compound, system, functional, remark, result
first transition state in the aqueous cleavage of the Al-O bond of [Al(OH)3-OSi(OH)3]⁻ (a cluster model of a silicate of Al) by HF2⁻, "3 further explicit waters, etchant at 1 mol/L, a path on which the metal first binds the new group; at this point: Al-F forms", ωB97M-V/SMD//B3LYP-D4, continuum solvation is poor at so high a charge, "WBI(Al–O_leaving) 0.56; charge of the central Al in Knizia's intrinsic atomic orbital scheme 1.49 e; intrinsic atomic orbital (IAO) charge of the departing oxygen -1.07 e; WBI(Al–F, forming) 0.18"
second intermediate in the aqueous cleavage of the Al-O bond of Al(OH)2(H2O)-OSi(OH)3 (a cluster model of a silicate of Al) by HF with H3O⁺, "3 further explicit waters, etchant at 1 mol/L, its parts already together, a path on which the metal first binds the new group; at this point: with the bond whole and a new group other than water on the metal", ωB97M-V/SMD//B3LYP-D4, -, WBI(Al–O_leaving) 0.33; charge of the central Al in Knizia's intrinsic atomic orbital scheme 1.50 e; intrinsic atomic orbital (IAO) charge of the departing oxygen -0.86 e; Al-F WBO (newly formed bond) 0.46
aqueous species Al(OH)F(H₂O)–OAl(OH)₂(H₂O), "before any attack on the bond shown by the dash, its lowest tautomer has a proton moved", ωB97M-V/SMD//B3LYP-D4, -, WBI(Al–O_leaving) 0.42; charge of the central Al in Knizia's intrinsic atomic orbital scheme 1.63 e; intrinsic atomic orbital (IAO) charge of the departing oxygen -0.90 e; highest occupied orbital eigenvalue εH -11.064 eV; E_LUMO (possibly a diffuse state) 0.418 eV
first TS on the Al–O cleavage pathway for attack of HF together with H₃O⁺ on the Al₂O₃ model cluster Al(OH)F(H₂O)-OAl(OH)₂(H₂O) in water, "3 further explicit waters, etchant at 1 mol/L, its parts already together, a path on which the metal first binds the new group; at this point: Al-F forms and H transfer", ωB97M-V/SMD//B3LYP-D4, -, "WBI(Al–O_leaving) 0.40; charge of the central Al in Knizia's intrinsic atomic orbital scheme 1.59 e; intrinsic atomic orbital (IAO) charge of the departing oxygen -0.90 e; WBI(Al–F, forming) 0.07"
Al(OH)₂(H₂O)-OAl(OH)₂(H₂O) cluster model of Al₂O₃ at the second transition state of Al–O cleavage by Cl⁻(aq), "3 further explicit waters, etchant at 1 mol/L, a path on which the metal first binds the new group; at this point: Al-O breaks", ωB97M-V/SMD//B3LYP-D4, -, WBI(Al–O_leaving) 0.14; charge of the central Al in Knizia's intrinsic atomic orbital scheme 1.34 e; intrinsic atomic orbital (IAO) charge of the departing oxygen -0.94 e
second intermediate in the aqueous cleavage of the Al-O bond of Al(OH)2(H2O)-OSi(OH)3 (a cluster model of a silicate of Al) by F⁻, "3 further explicit waters, etchant at 1 mol/L, a path on which the metal first binds the new group; at this point: with the bond whole and a new group other than water on the metal", ωB97M-V/SMD//B3LYP-D4, -, WBI(Al–O_leaving) 0.25; charge of the central Al in Knizia's intrinsic atomic orbital scheme 1.50 e; intrinsic atomic orbital (IAO) charge of the departing oxygen -0.87 e; Al-F WBO (newly formed bond) 0.48
intermediate (IM) on the aqueous-phase pathway for Al–O bond breaking by HCl in the Al(OH)₂(H₂O)-OAl(OH)₂(H₂O) cluster model of Al₂O₃, "3 further explicit waters, etchant at 1 mol/L, its parts already together, a path on which the metal first binds the new group; at this point: with the bond whole and a new group other than water on the metal", ωB97M-V/SMD//B3LYP-D4, -, WBI(Al–O_leaving) 0.38; charge of the central Al in Knizia's intrinsic atomic orbital scheme 1.34 e; intrinsic atomic orbital (IAO) charge of the departing oxygen -0.89 e; Al-Cl WBO (newly formed bond) 0.61
second intermediate in the aqueous cleavage of the Al-O bond of [Al(OH)3-OSi(OH)3]⁻ (a cluster model of a silicate of Al) by HF with H3O⁺, "3 further explicit waters, etchant at 1 mol/L, its parts already together, a path on which the metal first binds the new group; at this point: with the bond whole and a new group other than water on the metal", ωB97M-V/SMD//B3LYP-D4, -, WBI(Al–O_leaving) 0.35; charge of the central Al in Knizia's intrinsic atomic orbital scheme 1.53 e; intrinsic atomic orbital (IAO) charge of the departing oxygen -0.88 e; Al-F WBO (newly formed bond) 0.51
third intermediate in the aqueous cleavage of the Al-O bond of Al(OH)2(H2O)-OSi(OH)3 (a cluster model of a silicate of Al) by HF2⁻ with NH4⁺, "3 further explicit waters, etchant at 1 mol/L, its parts already together, a path on which the metal first binds the new group; at this point: with the bond whole and a new group other than water on the metal", ωB97M-V/SMD//B3LYP-D4, -, WBI(Al–O_leaving) 0.27; charge of the central Al in Knizia's intrinsic atomic orbital scheme 1.53 e; intrinsic atomic orbital (IAO) charge of the departing oxygen -0.86 e
transition state in the aqueous cleavage of the Al-O bond of Al(OH)2(H2O)-OSi(OH)3 (a cluster model of a silicate of Al) by acid hydrolysis with H3O⁺, "3 further explicit waters, etchant at 1 mol/L, hydrolysis; at this point: Al-O breaks", ωB97M-V/SMD//B3LYP-D4, -, WBI(Al–O_leaving) 0.12; charge of the central Al in Knizia's intrinsic atomic orbital scheme 1.57 e; intrinsic atomic orbital (IAO) charge of the departing oxygen -0.86 e
second transition state in the aqueous cleavage of the Al-O bond of Al(OH)2(H2O)-OSi(OH)3 (a cluster model of a silicate of Al) by HF2⁻, "3 further explicit waters, etchant at 1 mol/L, a path on which the metal first binds the new group; at this point: Al-F forms", ωB97M-V/SMD//B3LYP-D4, -, "WBI(Al–O_leaving) 0.55; charge of the central Al in Knizia's intrinsic atomic orbital scheme 1.54 e; intrinsic atomic orbital (IAO) charge of the departing oxygen -1.06 e; WBI(Al–F, forming) 0.14"
the second intermediate in the aqueous cleavage of the Al-O bond of Al(OH)2(H2O)-OSi(OH)3 (a cluster model of a silicate of Al) by HF, "3 further explicit waters, etchant at 1 mol/L, a path on which the metal first binds the new group; at this point: with the bond whole and a new group other than water on the metal", ωB97M-V/SMD//B3LYP-D4, -, WBI(Al–O_leaving) 0.34; charge of the central Al in Knizia's intrinsic atomic orbital scheme 1.54 e; intrinsic atomic orbital (IAO) charge of the departing oxygen -0.87 e; Al-F WBO (newly formed bond) 0.53
second transition state in the aqueous cleavage of the Al-O bond of Al(OH)2(H2O)-OSi(OH)3 (a cluster model of a silicate of Al) by HF2⁻ with NH4⁺, "3 further explicit waters, etchant at 1 mol/L, its parts already together, a path on which the metal first binds the new group; at this point: Al-F forms", ωB97M-V/SMD//B3LYP-D4, -, "WBI(Al–O_leaving) 0.55; charge of the central Al in Knizia's intrinsic atomic orbital scheme 1.55 e; intrinsic atomic orbital (IAO) charge of the departing oxygen -1.05 e; WBI(Al–F, forming) 0.15"
second transition state in the aqueous cleavage of the Al-O bond of Al(OH)2(H2O)-OSi(OH)3 (a cluster model of a silicate of Al) by HO2⁻ (keeping its O-O bond), "3 further explicit waters, etchant at 1 mol/L, a path on which the metal first binds the new group; at this point: 2 H transfers", ωB97M-V/SMD//B3LYP-D4, -, WBI(Al–O_leaving) 0.37; charge of the central Al in Knizia's intrinsic atomic orbital scheme 1.44 e; intrinsic atomic orbital (IAO) charge of the departing oxygen -0.98 e
third transition state in the aqueous cleavage of the Al-O bond of Al(OH)2(H2O)-OSi(OH)3 (a cluster model of a silicate of Al) by NH3, "3 further explicit waters, etchant at 1 mol/L, a path on which the metal first binds the new group; at this point: Al-O breaks", ωB97M-V/SMD//B3LYP-D4, -, WBI(Al–O_leaving) 0.10; charge of the central Al in Knizia's intrinsic atomic orbital scheme 1.53 e; intrinsic atomic orbital (IAO) charge of the departing oxygen -0.90 e
second transition state of attack by aqueous HF with H₃O⁺ on the Al₂O₃ model cluster AlF₂(H₂O)-OAl(OH)₂(H₂O) (Al–O cleavage pathway), "3 further explicit waters, etchant at 1 mol/L, its parts already together, a path on which the metal first binds the new group; at this point: Al-O breaks", ωB97M-V/SMD//B3LYP-D4, -, WBI(Al–O_leaving) 0.11; charge of the central Al in Knizia's intrinsic atomic orbital scheme 1.62 e; intrinsic atomic orbital (IAO) charge of the departing oxygen -0.94 e